BAl3As3Sb (Ima2) by PBE+D3(BJ) -> lowest optical phonon at the zone centre (negative if imaginary) 57.86 cm⁻¹
ZnGeN2 (R3m) by PET-MAD-S 1.6 (machine-learned potential) -> lowest optical phonon at the zone centre (negative if imaginary) 132.5 cm⁻¹
cubic CdGa4O8Zn (F-43m, cubic), at 5 GPa by DFT-PBEsol -> lowest optical phonon at the zone centre (negative if imaginary) 126.0 cm⁻¹, mean electronic relative permittivity 4.299, long-wavelength refractive index (mean over directions) 2.074, birefringence (extraordinary less ordinary index) 0.000
tetragonal Cd4Ni (I4/mmm, tetragonal) by DFT-r2SCAN -> lowest optical phonon at the zone centre (negative if imaginary) 49.08 cm⁻¹
tetragonal GaHgInTe4 (I-4, tetragonal), +1.5% biaxial strain in the (001) plane by DFT-PBE -> lowest optical phonon at the zone centre (negative if imaginary) 38.04 cm⁻¹
tetragonal FeMnNi3Pt3 (P-4m2, tetragonal) by SevenNet-l3i5 (machine-learned potential) -> lowest optical phonon at the zone centre (negative if imaginary) 59.38 cm⁻¹
AlBNAs (R3m), on the lattice of AlBNP by PET-OMAD-S (machine-learned potential) -> lowest optical phonon at the zone centre (negative if imaginary) 136.1 cm⁻¹
trigonal Au2Li (P-3m1, trigonal), +3.6% biaxial strain in the (0001) plane by SevenNet-l3i5 (machine-learned potential) -> lowest optical phonon at the zone centre (negative if imaginary) 47.81 cm⁻¹